Calculated properties

r²SCAN run on Sc₃ZrCo₈ (space group R3m) finished: closest Co–Co contact distance = 2.43 Å, shortest Sc–Co bond length = 2.84 Å, shortest Zr–Co bond length = 2.85 Å
r2SCAN+U run on Ba4Y2Fe2O11 (space group Pmc21) finished: bulk modulus divided by modulus of rigidity = 1.86, P-wave velocity VP = 5.54 km/s, transverse sound velocity = 3.10 km/s, average sound velocity = 3.45 km/s, ΘD = 411 K, κph,min = 1.0 W/m-K
r2SCAN+U shifted to the HSE06 gap run on lithium iron silicate (space group Pnma) finished: real part of the refractive index for E ∥ a at 589 nm = 1.71, index of refraction for b-polarized light (589 nm) = 1.72, refractive index n in the crystallographic c direction at λ = 589 nm = 1.72
r²SCAN run on Pd₂Pt₄Sn (space group P1) finished: volume per atom = 15.8 Å³/atom
r²SCAN run on ordered Zn₇Ga₀.₅Al₀.₅ (space group P4/mmm) finished: interband ε2 at 0.5 eV = 133, interband ε2 at 0.75 eV = 37, interband ε2 at 1 eV = 16, interband ε2 at 1.25 eV = 8.4, interband ε2 at 1.5 eV = 5.2, interband ε2 at 2 eV = 2.9
r²SCAN run on Nb₃AsP₆O₂₄ (space group R3) finished: electron effective mass mn* (density of states) = 6.2 mₑ, effective density of states for electrons at room temperature = 3.9e+20 cm^-3, ΔE to next CB = 0.00 eV, hole effective mass mh* = 6.4 mₑ, hole density-of-states effective mass = 11 mₑ, NV (300 K) = 8.9e+20 cm^-3
r²SCAN run on Cu₂ZnSiTe₂Se₂ (space group C2) finished: energy spacing of the two uppermost valence bands = 0.00 eV
r²SCAN run on Fe₅GeB₂ (space group I4/mcm) finished: mean Bader basin volume V_Bader of Fe = 10.2 Å3, mean Bader basin volume V_Bader of Ge = 14.4 Å3, mean Bader basin volume V_Bader of B = 8.3 Å3
r²SCAN run on Sc₄RhAgAu₂ (space group R3̄m) finished: ρ × λ (worst axis) = 12.5 ×10⁻¹⁶ Ω m²
r2SCAN+rVV10 run on KNa₂P (space group Pmmn) finished: a-axis hole mass mh,a = 0.66 mₑ, hole eff. mass (b direction) = 3.0 mₑ, mh* along c = 6.4 mₑ
r²SCAN run on novgorodovaite (Ca₂(C₂O₄)Cl₂·2H₂O) finished: first-order pressure coefficient of the electronic gap = 17.7 meV/GPa, theoretical band gap volume deformation potential = -0.77 eV, theoretical volume deformation potential of the minimum direct band gap = -0.69 eV, bulk modulus = 43.7 GPa
r²SCAN run on Sc₂Ir₃Al₉ (space group Cmcm) finished: mean Bader basin volume V_Bader of Sc = 11.8 Å3, mean Bader basin volume V_Bader of Ir = 39.1 Å3, mean Bader basin volume V_Bader of Al = 9.0 Å3